DFT results

With HSE06+TS, we obtain for boron trichloride (P6<sub>3</sub>/m) (scheme: MBD, parts: molecules) a lattice energy in HSE06+TS of 34.0 kJ/mol.
With HSE06+TS (on r2SCAN+rVV10's structures), we obtain for uzonite (tetraarsenic pentasulfide) (scheme: MBD, parts: molecules) a lattice energy in HSE06+TS of 108.1 kJ/mol.